Simulation summary

Compound & System & Theory & Remark & Initial-state O 1s binding-energy shift (relative to its element's mean in the defect-free film) [eV] & Initial-state O 1s binding-energy shift (relative to the same atom without the defect) [eV] \\
\hline
amorphous InGaZnO4 & O atom (bonded to 1 In and 2 Ga; 2.13 Å from the defect) at an O vacancy (charge +2; the missing O was bonded to 3 In and 1 Ga; nearest metals In at 2.2 Å, Ga at 2.2 Å, In at 2.4 Å, In at 2.9 Å and Zn at 3.5 Å) & DFT-r2SCAN & not checked against measurements; a learned potential made the glass; without the cell's charged background, about 0.2 eV higher per unit of positive charge; with the core hole its sign may differ & -0.07 & 0.17 \\